Calculated properties

Formula & Space group & Case & Method & Average volume per atom [Å3/atom] \\
\hline
ScZrRhCu & #216 & P = 12 GPa & PET-OMAD-S (machine-learned potential) & 15.5 \\
Hf2Ru & #164 & - & optB88-vdW & 18.3 \\
V4ZnSnC2 & P-6m2 & - & DFT-HSE06 & 12.4 \\
ordered Mg0.75Zn0.25Se0.25Te0.75 & #8 & +1.5% biaxial strain parallel to (100) & DFT-PBEsol & 30.7 \\